Computed values

At the DFT (r2SCAN) level, cubic SrVO3 (space group Pm-3m) (remark: the magnetic order is undecided) shows a maximum magnetic moment on an individual atom of 0.82 μ_B, a saturation magnetization of 0.21 T, an absolute DOS spin polarization at E$_F$ of 99 % and a lowest energy among non-FM spin configurations, referenced to FM of 3.6 meV per magnetic atom.
According to DFT (r2SCAN), the (120) surface of Ga3BAs4 (space group Pmn21) has a surface energy of 0.7 J/m².
According to r2SCAN+rVV10, CuAu$_2$TaTe$_4$ (110) (space group Pma2, #28) has a surface energy of 0.5 J/m².
At the hybrid DFT (HSE06) level, HgInAlSiAs$_4$ (space group I$\bar{4}$, #82) shows a theoretical smallest direct band-gap energy E$_g$,dir of 1.08 eV, a theoretical fundamental gap including spin–orbit effects of 1.01 eV, a mass per unit volume of 5.63 g/cc and an energy relative to competing phases of 12 meV/atom.
According to DFT (r2SCAN), CuAl2-type Ta$_2$Ni (space group I4/mcm, #140) has a bulk elastic modulus of 232 GPa.
At the DFT (r2SCAN) level, YIrH$_6$ (01$\bar{1}$2) (space group R$\bar{3}$m, #166) shows a surface energy of 0.4 J/m².
According to DFT (r2SCAN), HfTaC$_2$ (100) (space group Fd$\bar{3}$m, #227) has a vacuum work function of 3.4 eV.
At the r2SCAN+rVV10 level, Cs$_2$PtO$_2$ (space group I4/mmm, #139) shows a formation energy of -1.2 eV atom⁻¹.
At the r2SCAN+D4 level, Ge2Si5H2 (space group Pm) shows a total magnetic moment per atom of 0.0 μB/atom.
According to DFT (r2SCAN), anti-Ruddlesden–Popper Ca$_4$As$_2$O has a total magnetic moment per atom of 0.0 μB/atom.
At the r2SCAN+rVV10 level, CaNb$_2$Se$_4$ (010) (space group Pbcm, #57) shows an ionisation energy of 1.6 eV.
At the r2SCAN+rVV10 level, SnGe$_6$ (41$\bar{5}$0) (space group R$\bar{3}$, #148) shows a vacuum work function of 4.6 eV.
According to r2SCAN+rVV10, TiNiGe half-Heusler has a mass per unit volume of 6.77 g/cc, an energy relative to competing phases of -132 meV/atom and an E$_{coh}$ per atom of 5.38 eV atom⁻¹. In the lab, TiNiGe (NiTiSi type, Pnma) shows a density of 7.11 g/cm³ (293 K, X-ray density, X-ray diffraction).
At the r2SCAN+rVV10 level, ScSbO$_4$ (space group I4$_1$md, #109) shows a volume of 12 Å3/atom.
According to r2SCAN+rVV10, laitakarite (Bi$_4$Se$_3$) (space group R$\bar{3}$m, #166) has an elongation of the Wulff shape of 1, a Wulff shape flatness of 2.21, a percentage of total facet area from the dominant form in the equilibrium morphology of 45 %, an area-averaged γ of the equilibrium crystal shape (ECS) of 0.36 J/m², an energy of formation of a 5 nm nanocrystal of -0.209 eV atom⁻¹ and an equilibrium morphology sphericity of 0.84.
According to DFT (r2SCAN), W$_2$ReSi$_6$ (space group C2/m, #12) has a volume of 13 Å3/atom.
At the r2SCAN+rVV10 level, Nb10S18F3 (space group P3m1) shows a formation energy of -1.4 eV atom⁻¹.
According to r2SCAN+rVV10, Tl$_4$HfS$_4$ (space group P$\bar{1}$, #2) has a total magnetic moment per atom of 0.0 μB/atom.
According to DFT (r2SCAN), BaPtIn$_2$ (space group Cmcm, #63) has a volume of 27 Å3/atom.
According to DFT (r2SCAN), BaZnSi (space group P$\bar{6}$m2, #187) has a mass per unit volume of 4.78 g/cc, an energy relative to competing phases of -29 meV/atom, an E$_{coh}$ per atom of 3.19 eV atom⁻¹ and a N(E$_F$) of 0.25 per eV per atom.
At the DFT (r2SCAN) level, Si$_2$P$_2$H$_7$ (space group P$\bar{1}$, #2) shows a total magnetic moment per atom of 0.0 μB/atom.
At the DFT (r2SCAN) level, BaInGe$_4$N$_7$ (space group P6$_3$mc, #186) shows a volume of 13 Å3/atom.
At the AMSET in r2SCAN with spin-orbit coupling level, orthorhombic GeS (space group Pnma) (temperature: 300, carriers: holes, doping: 19) shows an AMSET hole drift mobility at T = 300 K of 31 cm²/Vs, an AMSET thermopower at 300 K for 10¹⁹ cm⁻³ hole doping of 300 uV/K and a p-type PF_max (AMSET, 300 K) of 9.7 μW/(cm K²). As measured, GeS (Pnma) has a hole mobility of 90 cm²/(V s) (orthorhombic).
According to r2SCAN+rVV10, K$_3$Ta(O$_2$)$_4$ (potassium tetraperoxotantalate) (space group I$\bar{4}$2m, #121) has a total magnetic moment per atom of 0.0 μB/atom.